{"formula": "polar orthorhombic (Pca21) Hf0.5Zr0.5O2", "case": "(011) film at +1% biaxial strain, one quasi-random Hf16Zr16O64 cell", "xc": "r2SCAN+rVV10", "mean polar displacement of the anions from their fluorite sites [Å]": 0.279}
{"formula": "polar Pca2₁ phase of Hf0.5Zr0.5O2 with 6.25 cat.% Sr and compensating vacancies on 3.12% of O sites", "case": "(001)-oriented film at 0% biaxial strain, single Hf15Zr15Sr2O62 special quasirandom structure", "xc": "r2SCAN+rVV10", "mean polar displacement of the anions from their fluorite sites [Å]": 0.276}
{"formula": "Sc,Cl-codoped polar orthorhombic ZrO2 (Pca2₁) with Sc on 3.12% of cation sites and Cl on 1.56% of anion sites", "case": "stress-free, Zr31ScO63Cl SQS supercell, one configuration", "xc": "r2SCAN+rVV10", "mean polar displacement of the anions from their fluorite sites [Å]": 0.296}